Cu5 V1 (Cmmm), constrained to the VIr₅ lattice by DFT-LDA → near-Fermi-level density of states (DOS, window half-width ≈ 0.2 eV) 0.776 states/eV per atom, electron spin polarization in an energy window around E_F 32.74 %, largest local spin magnetic moment μ_spin 2.098 μ_B
Fe3 Ni1 Pd2 (Imma) by PET-OMat-S (machine-learned potential) → arithmetic mean of the Voigt and Reuss shear moduli 75.58 GPa, polycrystalline Young's modulus (Hill) 194.4 GPa, Voigt-Reuss-Hill Poisson ratio ν_VRH 0.286, polycrystalline longitudinal elastic wave velocity v_l 5.186 km s⁻¹, polycrystalline transverse sound velocity 2.838 km s⁻¹, Debye temperature from elastic constants 401.2 K